We ran ωB97M-V/SMD//B3LYP-D4 on the rupture of the Si–N linkage upon OH⁻ attack on Si(NHSiH3)(OH)2–NHSiH3 (a molecular model of silicon nitride) in aqueous media (3 extra explicit H2O, [etchant] = 1 M, associative pathway) (remark: this method missed its lab check) and found that its ΔG of the reactant complex vs. separated reactants (25 °C) is -13.1 kJ/mol, its activation free energy from the separated reactants to the first transition state (Si–O bond formation) at 25 °C is 50.7 kJ/mol, its G_rel of the 1st intermediate (adduct, T = 25 °C, referenced to separated reactants) is 15.5 kJ/mol, its Gibbs energy ΔG of transition state 2 (transfer of hydrogen) relative to the infinitely separated reactants at 25 °C is 49.5 kJ/mol, its ΔG(separated reactants → adduct Int2) at 25 °C is 33.0 kJ/mol and its TS3 free energy vs. free reactants (H transfer with Si-N bond rupture, 25 °C) is 33.6 kJ/mol.